Computed values

crystal & space group & theory & remark & result \\
\hline
Y$_3$Au$_2$In$_4$ intermetallic & C2/m, no. 12 & r2SCAN meta-GGA & - & elastic stiffness constant C$_{44}$ 41.2 GPa; elastic stiffness constant C$_{55}$ 39.2 GPa; elastic stiffness constant C$_{66}$ 40.7 GPa; elastic stiffness constant C$_{15}$ -8.3 GPa; elastic stiffness constant C$_{25}$ -11.5 GPa; elastic stiffness constant C$_{35}$ -13.1 GPa \\
O$_6$PdSbSr & P312, no. 149 & r2SCAN meta-GGA & - & elastic stiffness constant C$_{11}$ 194 GPa; elastic stiffness constant C$_{12}$ 119 GPa; elastic stiffness constant C$_{13}$ 63.2 GPa; elastic stiffness constant C$_{33}$ 105 GPa; elastic stiffness constant C$_{44}$ 41.7 GPa; elastic stiffness constant C$_{15}$ -17.2 GPa \\
magnesium rhodium boride Mg$_2$Rh$_5$B$_3$ & P4/mbm, no. 127 & r2SCAN meta-GGA & - & elastic stiffness constant C$_{11}$ 312 GPa; elastic stiffness constant C$_{12}$ 240 GPa; elastic stiffness constant C$_{13}$ 118 GPa; elastic stiffness constant C$_{33}$ 462 GPa; elastic stiffness constant C$_{66}$ 116 GPa \\
praseodymium palladium silicide PrPdSi & P2$_1$/c, no. 14 & r2SCAN meta-GGA & - & elastic stiffness constant C$_{44}$ 44.9 GPa; elastic stiffness constant C$_{55}$ 47.8 GPa; elastic stiffness constant C$_{66}$ 43.3 GPa; elastic stiffness constant C$_{15}$ -4.6 GPa; elastic stiffness constant C$_{25}$ 12.2 GPa; elastic stiffness constant C$_{35}$ -10.9 GPa \\
YScNi$_2$Al intermetallic & Imm2, no. 44 & r2SCAN meta-GGA & - & elastic stiffness constant C$_{44}$ 20.7 GPa; elastic stiffness constant C$_{55}$ 37.4 GPa; elastic stiffness constant C$_{66}$ 62.7 GPa \\
Ag$_2$Ba$_2$LaO$_8$Ta & P4/mmm, no. 123 & r2SCAN meta-GGA & - & elastic stiffness constant C$_{11}$ 303 GPa; elastic stiffness constant C$_{12}$ 99.4 GPa; elastic stiffness constant C$_{13}$ 60.9 GPa; elastic stiffness constant C$_{33}$ 139 GPa; elastic stiffness constant C$_{44}$ 33.1 GPa; elastic stiffness constant C$_{66}$ 72.4 GPa \\
AsOScSr & Pmc2$_1$, no. 26 & r2SCAN meta-GGA & elastically unstable & elastic stiffness constant C$_{11}$ 62.2 GPa; elastic stiffness constant C$_{12}$ 45.5 GPa; elastic stiffness constant C$_{13}$ 35.2 GPa; elastic stiffness constant C$_{22}$ 57.0 GPa; elastic stiffness constant C$_{23}$ 29.7 GPa; elastic stiffness constant C$_{33}$ 134 GPa \\
La2PdGe & P21/m & r2SCAN meta-GGA & - & elastic stiffness constant C$_{11}$ 86.9 GPa; elastic stiffness constant C$_{12}$ 44.7 GPa; elastic stiffness constant C$_{13}$ 52.6 GPa; elastic stiffness constant C$_{22}$ 97.7 GPa; elastic stiffness constant C$_{23}$ 57.2 GPa; elastic stiffness constant C$_{33}$ 97.4 GPa \\